Simulation summary

When the barium terbium indium selenide Ba₂TbInSe₅ in Cmc2₁ is calculated with r2SCAN+rVV10, the conduction-band effective mass is 0.27 m_e.

When the strontium zirconium selenide SrZrSe₃ in Pnma is calculated with r2SCAN+rVV10, the conduction-band effective mass is 0.58 m_e.

We ran r2SCAN on MnCN₂ in R-3m and found that its conduction-band effective mass is 1.50 m_e.

We ran r2SCAN+U on Ce2AcUO8 in Pmmm and found that its conduction-band effective mass is 10.00 m_e.

When the lanthanum chromium fluoride LaCrF₇ in P2₁/c is calculated with r2SCAN+U, the conduction-band effective mass is 25.00 m_e.

We ran r2SCAN+U on Mn2CrTi3(PO4)6 in R3 and found that its conduction-band effective mass is 33.00 m_e.

When Lu₂MnS₄ thiospinel is calculated with r2SCAN, the conduction-band effective mass is 0.57 m_e.

We ran r2SCAN on the magnesium aluminum chromium sulfide MgAlCrS₄ in Imma and found that its conduction-band effective mass is 0.84 m_e.

When MgBe2Te3 in Cc is calculated with r2SCAN+rVV10, the conduction-band effective mass is 0.38 m_e.

When C2H5O3Re in P21/c is calculated with r2SCAN+rVV10, the conduction-band effective mass is 15.00 m_e.

When the cesium chromium vanadium oxide CsCrV₂O₇ in P2/c is calculated with r2SCAN+U, the conduction-band effective mass is 7.60 m_e.

When the cesium strontium bromide CsSrBr₃ in Pnma is calculated with r2SCAN+rVV10, the conduction-band effective mass is 0.36 m_e.